{"compound": "adlayer of MoCp on Mo(111)", "system": "in-plane cell area 1.55 nm²", "method": "RPBE//rev-vdW-DF2", "remark": "not checked against measurements; at best metastable in rev-vdW-DF2; a forced packing, past saturation; lies above a mixture of thinner and denser layers in rev-vdW-DF2", "mean reaction energy per adsorbate for forming the adlayer from Mo(s), CH4(g) and H2(g), at 5.2 nm⁻² [eV]": 7.30}
{"compound": "atomic C adlayer on Si/Ti-terminated Ti5Si3(0001)", "system": "in-plane cell area 1.44 nm²", "method": "optB88-vdW//rev-vdW-DF2", "remark": "not checked against measurements; the surface itself rearranges; its magnetic state may differ from rev-vdW-DF2's; the program warned about an electronic state", "adlayer formation energy per adsorbate at 4.2/nm², with gaseous CH4 and H2 as reference states [eV]": 0.04, "adlayer formation energy per adsorbate at 8.3/nm², with gaseous CH4 and H2 as reference states [eV]": 0.84}
{"compound": "SiH3/RhSi(011) adlayer system with Si termination (MnP-type, b < a < c)", "system": "in-plane cell area 1.58 nm²", "method": "r²SCAN+rVV10//rev-vdW-DF2", "remark": "not checked against measurements; at best metastable in rev-vdW-DF2", "adlayer formation energy per adsorbate at 0.6/nm², with gaseous SiH4 and H2 as reference states [eV]": -1.26, "adlayer formation energy per adsorbate at 8.2/nm², with gaseous SiH4 and H2 as reference states [eV]": -0.71, "adlayer formation energy per adsorbate at 8.8/nm², with gaseous SiH4 and H2 as reference states [eV]": -0.63}
{"compound": "CHC overlayer on HfN(100) with both Hf and N exposed", "system": "in-plane cell area 1.03 nm²", "method": "rev-vdW-DF2", "remark": "not checked against measurements; the surface itself rearranges; the program warned about an electronic state", "adlayer formation energy per adsorbate at 8.8/nm², with gaseous CH4 and H2 as reference states [eV]": 3.48, "adlayer formation energy per adsorbate at 9.7/nm², with gaseous CH4 and H2 as reference states [eV]": 3.64, "adlayer formation energy per adsorbate at 10.7/nm², with gaseous CH4 and H2 as reference states [eV]": 3.79}